1. diamond cubic Si (Fd-3m), interstitial Ta, charge +2, spin 3/2, about Td symmetry, nucleus: Si with 4 Si at 2.34 to 2.36 Å, 4.83 Å from the atom with the most spin, mean of 4 alike: DD-PBE0 on HSE06 geometries (remark: sensitive to the k-mesh; rough, as it's sensitive to the k-mesh; the isotropic part lacks core polarization) isotropic part of the ²⁹Si hyperfine tensor -7.31 MHz, b(²⁹Si) (A∥ = a + 2b) -1.24 MHz